Simulation summary

AgCuY<sub>2</sub>O<sub>4</sub> (P-6m2, No. 187) was studied in DFT-HSE06, where its C<sub>33</sub> equals 272.8 GPa, its C<sub>44</sub> equals 13.08 GPa and its Poisson's ratio (Hill) equals 0.363.

intermetallic Y4Pd2ZnGa (R-3m) was studied in DFT-r2SCAN, where its C<sub>33</sub> equals 124.9 GPa, its C<sub>44</sub> equals 28.33 GPa, its Poisson's ratio (Hill) equals 0.334, its isotropic aggregate V<sub>P</sub> equals 4.300 km s⁻¹, its transverse sound velocity v<sub>t</sub> of the polycrystalline aggregate equals 2.149 km s⁻¹ and its θ<sub>D</sub>^el equals 255.6 K.

Na<sub>2</sub>BrI (P4/mmm, No. 123) was studied in vdW-DF3-opt2, where its C<sub>33</sub> equals 43.91 GPa, its C<sub>44</sub> equals 8.20 GPa, its Poisson's ratio (Hill) equals 0.261, its isotropic aggregate V<sub>P</sub> equals 3.152 km s⁻¹, its transverse sound velocity v<sub>t</sub> of the polycrystalline aggregate equals 1.793 km s⁻¹ and its θ<sub>D</sub>^el equals 191.5 K.

CrTa<sub>8</sub> (I4/mmm, No. 139) was studied in DFT-PBEsol, where its C<sub>33</sub> equals 311.1 GPa, its C<sub>44</sub> equals 67.33 GPa, its Poisson's ratio (Hill) equals 0.353, its isotropic aggregate V<sub>P</sub> equals 4.311 km s⁻¹, its transverse sound velocity v<sub>t</sub> of the polycrystalline aggregate equals 2.054 km s⁻¹ and its θ<sub>D</sub>^el equals 267.6 K.